DFT results

formula	case	method	remark	result
Si(001)-(2×1)-H surface	reaction SiH4(g) + H* → SiH3* + H2(g) (exchange with a surface group; the molecule's Si atom gives one of its own H atoms to the leaving group, and takes the surface's) at a surface Si atom, A = 2.36 nm² per surface cell	transition-state theory on HSE06-D3(BJ)//r²SCAN+rVV10	not checked against measurements	log10 of the number of barrier crossings per second per free site from the gas at 1 Torr, 400 °C -10.9; log10 of the number of barrier crossings per second per free site from the gas at 1 Torr, 600 °C -7.0; log10 of the number of barrier crossings per second per free site from the gas at 1 Torr, 800 °C -4.6; log10 of the number of barrier crossings per second per free site from the gas at 1 Torr, 1000 °C -2.9; common logarithm of the rate constant in s⁻¹ for the adsorbed reactant to cross the barrier at 400 °C -4.0; common logarithm of the rate constant in s⁻¹ for the adsorbed reactant to cross the barrier at 600 °C 0.1
V_O in amorphous In-Zn-O (In:Zn = 1:3 at. ratio)	N = 153 atoms, sample 7	DFT-r2SCAN	a learned potential made the glass; not checked against measurements; corrected for the glass's own relaxation	macroscopic migration barrier, highest saddle on the easiest long-range path minus deepest-site energy, q = +2 1.18 eV
amorphous In2O3	In atom (with a share of the trapped electrons; neighbours O at 2.06, 2.06 and 2.09 Å; nearest metal In at 3.23 Å; 2.96 Å from the defect) at interstitial H (charge -1; as a hydroxyl; nearest metals In at 2.6 Å, In at 2.6 Å, In at 2.8 Å, In at 2.9 Å and In at 3.0 Å)	HSE06 ΔSCF on r²SCAN geometries	not checked against measurements; a learned potential made the glass; it may ionize in a larger cell; metals trap two of the electrons, and in HSE06 such forms are almost never as stable as charge +1; includes a lasting rearrangement of the glass; without the cell's charged background, about 0.2 eV higher per unit of positive charge	In 3d XPS binding energy shift vs. the mean over In atoms in the defect-free film -0.96 eV
amorphous indium gallium zinc oxide with an atomic ratio of In:Ga:Zn = 1:1:2	O atom (bonded to 1 Ga and 2 Zn; 3.12 Å from the defect) at an O vacancy holding one H (charge +1; as H on metal; the missing O was bonded to 1 In, 1 Ga and 2 Zn; nearest metals Zn at 1.6 Å, In at 2.0 Å, Ga at 2.5 Å, Zn at 3.1 Å and Zn at 3.3 Å)	HSE06 on r²SCAN geometries	such values missed their lab check; a learned potential made the glass; includes a lasting rearrangement of the glass	¹⁷O quadrupolar coupling constant C_Q 6.15 MHz
aqueous cleavage of the Si-Si bond of Si(OSiH3)(SiH3)2-SiH3 (a cluster model of silicon under its native oxide) by F⁻	with 3 extra explicit water molecules and 1 M etchant, via an associative route	ωB97M-V/SMD//B3LYP-D4	this method missed its lab check	ΔE_el(separated reactants → reactant complex) -47.5 kJ/mol; TS1 electronic energy relative to the free reactants (Si-F bond forms) -28.5 kJ/mol; electronic energy of formation of the first intermediate (adduct) from the isolated reactants -44.0 kJ/mol; electronic energy of the bond-cleaved second intermediate (new substituent at the center) measured from the reactants at infinite separation -5.7 kJ/mol; electronic energy change from the separate reactants to transition state 3 (2 hydrogen transfers) 36.8 kJ/mol; electronic energy of the post-reactive complex measured from the reactants at infinite separation -130.3 kJ/mol
Ga + Pb system (two neutral atoms in free space)	lowest state found, E(AB) − E(A) − E(B)	scalar-relativistic CCSD(T)	not checked against measurements; lacks spin-orbit coupling, which matters here	interaction energy at a separation of 1.8 Å 5.166 eV; interaction energy at a separation of 2 Å 1.289 eV; interaction energy at a separation of 2.2 Å -0.669 eV; interaction energy at a separation of 2.4 Å -1.586 eV
clean Si(001)-(2×1) surface	reaction BH3(g) → BH2* + H* (dissociative adsorption; BH2 goes to the As atom and H to the Si atom) at the two atoms of one dimer (bare Si and bare As), A = 2.36 nm² per surface cell	RPBE//r²SCAN+rVV10	r2SCAN+rVV10 missed its lab check on barriers; a barrierless path may exist; a higher saddle may lie on the way; the adsorbed state is at another site; the saddle may be that of another motion	activation barrier relative to the adsorbed state 1.15 eV
α-PbO2 phase of TiO2 with 1 beryllium in place of titanium and 1 oxygen vacancy per 12 formula units	lowest-energy config. found, stress σ = 0	HSE06 on r²SCAN+rVV10 geometries	the same calculation in r2SCAN+rVV10 missed its lab check; these methods wrongly put other TiO2 phases below rutile; the α-PbO2-type cell's phonons weren't tested	energy difference ΔE relative to the rutile structure 10.1 meV per formula unit